Computed values

crystal, symmetry, system, method, remark, result
M-phase (P21/c) Hf0.5Zr0.5O2 (100) film with 6 layers of metal ions and vacuum on both sides, -, "Hf and Zr in alternate planes, with 2 × (O replaced by NH) on each face per 27 Å² cell", r2SCAN on r2SCAN+rVV10 geometries, not checked against measurements, "E_surf (mean of both faces, relative to the crystal and free NH3 and H2O at 0 K) 2.89 J/m²; ΔE vs. bulk m-phase (P21/c) and free NH3 and H2O at 0 K 824.1 meV per cation; energy of reaction of the bare film with NH3 to release H2O, per O replaced by NH (exothermic if negative) 0.900 eV"
M-phase (P21/c) ZrO2 (001) film with 5 layers of metal ions and vacuum on both sides, -, bare, PBEsol on r2SCAN+rVV10 geometries, not checked against measurements, E_surf (mean of both faces) 1.54 J/m²; excess energy over the monoclinic bulk crystal (space group P21/c) 516.3 meV per cation; magnitude of the vacuum potential step across the slab 0.02 eV
"free-standing α-Al2O3(11-20) thin film (corundum, R-3c, 5 cation layers)", -, "indexed on a 4.8 × 4.8 × 13.0 Å cell, bare", one-shot HSE06 on r2SCAN+rVV10 orbitals and geometries, not checked against measurements, "E_surf (mean of both faces) 2.13 J/m²; energy relative to the bulk α (corundum, R-3c) phase 471.7 meV per cation"
M-phase (P21/c) HfO2 (010) film with 6 layers of metal ions and vacuum on both sides, -, with 1 HCl taken up on each face per 26 Å² cell, HSE06 on r2SCAN+rVV10 geometries, not checked against measurements, "E_surf (mean of both faces, relative to the crystal and free HCl at 0 K) 0.81 J/m²; total energy referenced to the bulk monoclinic (P21/c) crystal and isolated HCl molecules at T = 0 K 221.3 meV per cation; energy of adsorption on the initially bare film, per HCl (negative when energetically favoured) -1.026 eV"
free-standing rutile (P42/mnm) SnO2(100) slab with 6 cation layers, -, "2×1 cell, with 2 HCl taken up on each face per 30 Å² cell", r2SCAN on r2SCAN+rVV10 geometries, not checked against measurements, "E_surf (mean of both faces, relative to the crystal and free HCl at 0 K) -0.35 J/m²; E_rel (refs. bulk P42/mnm rutile and free HCl, 0 K) -109.5 meV per cation; energy of adsorption on the initially bare film, per HCl (negative when energetically favoured) -1.706 eV"
VSi2, P6_222, "(10-11) surface, outer planes as cut: V/VSi/Si/Si2 at depths of 0.0/0.6/1.1/1.7 Å", optB88-vdW//rev-vdW-DF2, not checked against measurements, E_surf (at mid-range chemical potentials) 2.77 J/m²
PtSi, Pnma, "(201) surface, outer planes as cut: Pt/Si/Pt/Pt at depths of 0.0/0.2/0.3/1.3 Å, axes: 5.7 × 3.6 × 6.0 Å", RPBE//rev-vdW-DF2, not checked against measurements, E_surf (at mid-range chemical potentials) 1.43 J/m²
Ru, P6_3/mmc, "crystal surface cut parallel to the (1 1 -2 11) plane, unreconstructed, vicinal to (0001)", r2SCAN+rVV10 on rescaled PBEsol geometries, not checked against measurements, E_surf 3.60 J/m²